First-principles data

1. Ag at one Si site 5.1 Å deep in the Si-terminated C49-TiSi2(021) slab, axes labelled so that a < c < b: rev-vdW-DF2 (remark: this method missed its lab check on pure metals; the real surface would probably be partly covered by its own adatoms) formation energy of substitutional Ag on the Si site (referenced to the elemental solids) 1.31 eV